Calculated properties

RPBE ΔSCF on r2SCAN+rVV10 geometries predicts that a B atom (in B2H4; bonded to 2 H and B, and to 3 Ta of the surface; one of 2 alike) of reacted B2H6 (split into 2 × BH2 (on Ta) and 2 × H (on Ta)) on bare Ta(110) (coverage 0.81 per nm²) (remark: its lab check passed, but had no case like this; other products may be lower) has a B 1s BE (vs. E<sub>F</sub>, one-point calibration to experiment) of 188.15 eV. r2SCAN ΔSCF on r2SCAN+rVV10 geometries predicts that a B atom (bonded to 4 H and B; 1.8 Å above the adsorbate-free surface's top heavy atom) of intact adsorbed B2H6 on bare monoclinic HfO2(001) (coverage 0.95 per nm²) (remark: its lab check passed, but had no case like this; the surface is metastable, as it has a lower form; at best metastable, as a reacted form is lower; a bond of the surface opens) has an E<sub>B</sub>(B 1s) (adsorbate-free surface E<sub>vac</sub> = 0, calibrated to one experimental line) of 196.35 eV. r2SCAN ΔSCF on r2SCAN+rVV10 geometries gives a B atom (in B2H6; bonded to 3 H, and to O of the surface) of reacted B2H6 (rearranged) on fluorinated w-ZnO(10-10), 11.9 F nm⁻² (coverage 0.75 per nm²) (remark: its lab check passed, but had no case like this; the surface is metastable, as it has a lower form; other products may be lower) an E<sub>B</sub>(B 1s) (adsorbate-free surface E<sub>vac</sub> = 0, calibrated to one experimental line) of 196.66 eV.